Calculated properties

* tetragonal Ag8Ta [I4/mmm, tetragonal], at 6 gigapascals: DFT (r2SCAN) lattice constant a 10.24 Å, lattice constant c 2.865 Å, density 11.53 g/cm³, mean distance to the nearest neighbour 2.796 Å, shortest distance from Ag to its first shell of neighbours 2.779 Å, longest distance from Ag to its first shell of neighbours 2.865 Å
* trigonal InCuRbF6 [P-31m, trigonal]: hybrid DFT (HSE06) (remark: doubtful: the run may have ended in a false, metastable or unconverged electronic or spin state) largest spin moment on one atom 0.882 μB
* rhombohedral ordered Sn0.5Si0.125Ge0.375 [R3m, rhombohedral], uniaxial strain ∥ [0001]: +1.5%: LAK density of states within about 0.2 eV of the Fermi level 0.096 states/eV per atom, energy relative to the unstrained cell 2.069 meV/atom, uniaxial stress, positive in tension 1.417 GPa
* Rh5Co [P-3m1], -0.5% biaxial strain in the (0001) plane: DFT (PBEsol) calculated band gap 0.00 eV
* tetragonal Cu2LuO4 [I41/a, tetragonal], uniaxial strain ∥ [001]: -2%: DFT (PBEsol) density of states within about 0.4 eV of the Fermi level 0.396 states/eV per atom, spin polarisation near the Fermi level 27.24 %, largest spin moment on one atom 0.234 μB, energy relative to the unstrained cell 4.270 meV/atom, uniaxial stress, positive in tension -6.464 GPa
* orthorhombic SnAg2SiTe4 [Ama2, orthorhombic]: DFT (r2SCAN) density of states within about 0.4 eV of the Fermi level 0.168 states/eV per atom
* SrAgTeBr [P4/nmm], on the lattice of SrAgTeCl: r2SCAN0 calculated smallest direct gap 3.306 eV
* tetragonal NbAs [I41md, tetragonal], +3.38% [001]/[110] shear strain: r2SCAN-L energy relative to the unstrained cell 4.863 meV/atom, shear stress 2.667 GPa
* monoclinic ZnSnMg2O4 [P2/m, monoclinic], at 16 gigapascals: TM volume 10.3 Å³/atom
* orthorhombic CdSn2S3 [Cmmm, orthorhombic], ordered variant in Amm2: DFT (r2SCAN) formation energy -0.50 eV/atom
* tetragonal BiNiPd6 [P4/mmm, tetragonal]: DFT (PBEsol) elastic constant C13 159.4 GPa, elastic constant C33 188.9 GPa, elastic constant C44 66.71 GPa, largest spin moment on one atom 0.693 μB, magnetocrystalline anisotropy (positive for an easy axis) -0.065 meV/atom, magnetocrystalline anisotropy per volume (positive for an easy axis) -0.684 MJ/m³
* rhombohedral Mg2Pb3Se5 [R-3m, rhombohedral]: DFT (PBEsol) volume 25.1 Å³/atom
* trigonal Ga2P2SnO8 [P-3, trigonal]: r2SCAN+rVV10 formation energy -1.93 eV/atom
* Sr2ZrPbO6 [I4/m]: DFT (PBEsol) (remark: doubtful) hole mass (harmonic mean over directions) 1.606 m_e
* tetragonal NiPd2CoFe4 [I4/mmm, tetragonal], (001) biaxial strain, ε = -1.2%: DFT-LDA calculated band gap 0.00 eV
* trigonal Sn2PbBa3O9 [P-3m1, trigonal]: hybrid DFT (HSE06) lattice constant a 5.899 Å, lattice constant c 7.229 Å, density 7.628 g/cm³, mean distance to the nearest neighbour 2.241 Å
* cubic InCo6O8 [Fm-3m, cubic]: DFT-LDA density of states within about 0.4 eV of the Fermi level 1.125 states/eV per atom, spin polarisation near the Fermi level -91.62 %, largest spin moment on one atom 1.113 μB
* triclinic Li2NaCs2Br5 [P1, triclinic], ordered variant in Cm: PET-OMat-S (machine-learned potential) volume 35.7 Å³/atom
* orthorhombic Al2In3Sb4As [Imm2, orthorhombic]: DFT (PBEsol) volume 31.0 Å³/atom
* CsNa2SbSe4 [I-42m], -0.8% uniaxial strain along [100]: DFT (r2SCAN) volume 33.8 Å³/atom
* tetragonal Co2PtSc [P4/mmm, tetragonal], moments alternating up-down-up-down: hybrid DFT (HSE06) calculated band gap 0.00 eV
* SiGe [P-6m2], -0.75% biaxial strain in the (10-10) plane: GFN1-xTB (tight binding) volume 22.9 Å³/atom
* hexagonal GaHf3C2 [P63/mmc, hexagonal]: PET-MAD-S 1.6 (machine-learned potential) formation energy -0.98 eV/atom
* Pb2Hf7O16 [R-3], +5.4% shear strain between [1-100] and [0001]: DFT (PBEsol) energy relative to the unstrained cell 10.75 meV/atom, shear stress 5.119 GPa
* Na2FeBr4 [Cmmm], spins parallel: DFT (PBEsol) (remark: doubtful) density of states within about 0.4 eV of the Fermi level 0.472 states/eV per atom
* hexagonal Zr4C2SbS [P-6m2, hexagonal]: HISS calculated band gap 0.00 eV
* Ca6W2N6O [R-3], at 3 GPa: DFT (r2SCAN) onset of strong absorption (10 per μm) 1.988 eV, reflectance at 589 nm 26.37 %, refractive index at 589 nm 2.961, extinction coefficient at 589 nm 0.630, refractive index at 193 nm 1.877, extinction coefficient at 193 nm 1.449
* PtNi3S6 [R3]: DFT (r2SCAN) density of states within about 0.4 eV of the Fermi level 0.564 states/eV per atom
* TaAu5 [Cmmm]: MACE-MPA-0 (machine-learned potential) (remark: doubtful: it relaxed to a cell whose proportions differ from the given one's by over 8%) formation energy 0.06 eV/atom
* Lu3InO6 [R-3]: DFT (r2SCAN) volume 13.9 Å³/atom
* Ag3NbSe2Te2 [Fmm2]: DFT (PBEsol) formation energy -0.09 eV/atom
* monoclinic Sb3AsSeS2 [Cm, monoclinic], at the lattice parameters of Tl3AsSeS2: r2SCAN+rVV10 calculated band gap 0.00 eV